Computed values

Hg₄MgSSe₂Te₂ (space group #6) / N12 (remark: doubtful: it includes the strain energy of another functional's geometry) / energy of mixing from MgHg4SSe4 and MgHg4STe4 in the R3m structure: 6.931 meV/atom
Rh (space group Fm-3m), Ru substituting for Rh, 1 in 27 / MVS / density of states within about 0.4 eV of the Fermi level: 1.421 states/eV per atom
(1 0 0)-oriented CaCoP₂Rh surface (space group #119), 3.9 Å thick / r²SCAN / work function: 3.90 eV
(1 0 0)-oriented AuMg₆Zn surface (space group #139), 6.8 Å thick / vdW-DF-C09 (remark: doubtful: it includes the strain energy of another functional's geometry) / surface energy: 1.07 J/m²
Al₃Hf₁₂Ti (space group #123), neutral hafnium self-interstitial, periodic cell with 32 atoms / r²SCAN / density of states within about 0.4 eV of the Fermi level: 0.891 states/eV per atom
ClCs₂I₅Nb (space group #107), tellurium atom occupying a chlorine lattice site, 1 in every 4 substituted / GGA-PBEsol / substitution energy: 1.63 eV
AsSbSr₂Zn (space group #36) / GGA-PBEsol / elastic Debye temperature: 245.8 K
BSe (space group Fmm2), sheet, 1 layer / rVV10 / mean electron effective mass: 0.33 electron masses
SrSnP2O8 (space group P-3), neutral O vacancy (2-fold site), 36-atom cell, from the pure elements / HSE (remark: doubtful: it includes the strain energy of another functional's geometry) / formation energy: 3.86 eV
USb (uranium monoantimonide) (space group #221), (1 1 0) surface plane, 13.0 Å thick / PBEsol+SOC / work function: 3.85 eV
Ca2HfIr3 (space group P63/mmc), (10-10) surface, 9.8 Å film / vdW-DF-C09 (remark: doubtful) / density of states within about 0.2 eV of the Fermi level: 0.650 states/eV per atom
Mg₂NaP₂Rb (space group #99), neutral missing phosphorus atom (site 1 of 2), periodic cell with 24 atoms / GGA-PBEsol (remark: doubtful: the moment doesn't fit the electron count, so bands are partly filled on this k-mesh) / computed widest gap near the Fermi level: 0.491 eV / computed gap between filled and empty levels: 0.000 eV
CdGaInSe₂Te₂ (space group #5), neutral gallium antisite on the indium site, periodic cell with 35 atoms / r2SCAN+D4 / computed widest gap near the Fermi level: 1.443 eV / computed gap between filled and empty levels: 1.443 eV
Ti4GaGe7 (space group C2), Si substituting for Ge (site 1 of 5), 1 in 28 / HSE / substitution energy: -0.10 eV
ordered Mo₀.₂₅W₀.₇₅Te₂ (space group #6) / rev-vdW-DF2 / computed band gap: 0.00 eV
Ag₃Au₂La₃ (space group #189) / GGA-PBEsol / elastic constant C33: 99.80 GPa / elastic constant C44: 27.84 GPa / Poisson's ratio (Hill average): 0.351 / longitudinal speed of sound in a polycrystal: 3.317 km/s / transverse speed of sound in a polycrystal: 1.589 km/s / elastic Debye temperature: 183.2 K
La₈Pd₅Pt (space group #82), neutral missing lanthanum atom (next to 3 Pd), periodic cell with 28 atoms / optB88-vdW / density of states within about 0.4 eV of the Fermi level: 0.893 states/eV per atom
(1 1 0)-oriented MgRu₂Sc₃ surface (space group #123), 9.1 Å thick / LDA (remark: doubtful: it includes the strain energy of another functional's geometry) / surface energy: 1.76 J/m²
BaO (barium monoxide), (10-10) film, about 8 Å thick, with calcium in place of the outermost barium / HISS+SOC / computed smallest direct gap: 3.525 eV
Mg₂SiO₄ (dimagnesium silicate) (space group #36), rhodium atom occupying a silicon lattice site, 1 in every 6 substituted / r²SCAN / net spin moment of the cell: 1 μB / largest spin moment on one atom: 0.513 μB
RuZr₅ (space group #123) / EV93 / density of states within about 0.2 eV of the Fermi level: 1.045 states/eV per atom
(101̄0)-oriented AgInPd₂Sc₄ surface (space group #166), 5.5 Å thick / r2SCAN+rVV10 / work function: 3.57 eV
HgInPSe (space group R3m) / HISS / computed band gap: 0.94 eV
(1 0 0)-oriented CoNiRu surface (space group #12), 20.9 Å thick / GGA-PBEsol / net magnetic moment: 0.42 μB per atom